Calculated properties

Task: estimate the r²SCAN result for rhombohedral In$_{3}$Se (R$\bar{3}$m, No. 166).
Answer: mean atomic volume 26.8 A^3/atom

Q: What does MACE-MPA-0 (machine-learned potential) give for IrCo4Pt2 (R3m)?
A: The formation energy from the elements is 0.04 eV atom⁻¹.

Q: What does PET-OMat-S (machine-learned potential) give for MgHg3S2Se2 (Fmm2)?
A: The mean atomic volume is 27.8 A^3/atom.

Task: estimate the GFN1-xTB (tight binding) result for rhombohedral Pb$_{3}$CdSe$_{2}$Te$_{2}$ (R$\bar{3}$m, No. 166) (under biaxial strain of +1.5% in the (11$\bar{2}$0) plane).
Answer: mean atomic volume 28.1 A^3/atom

Q: What does EAM (force field) give for tetragonal Fe$_{2}$Pt$_{2}$PdNi (P4mm, No. 99)?
A: The mean atomic volume is 12.9 A^3/atom.

Q: What does HSE06 give for rhombohedral ordered Mg$_{0.5}$Cd$_{0.5}$SnO$_{3}$ (R3, No. 146)?
A: The calculated minimum direct band gap is 3.594 eV and the direction-averaged hole mass m$_{h}$ (harmonic mean) is 2.254 m0.

Task: estimate the PBEsol result for Ag3TlTiS4 (P-43m).
Answer: formation energy from the elements -0.56 eV atom⁻¹

Q: What does rev-vdW-DF2 give for N (C2221) (at 1.5 GPa)?
A: The mean atomic volume is 16.7 A^3/atom.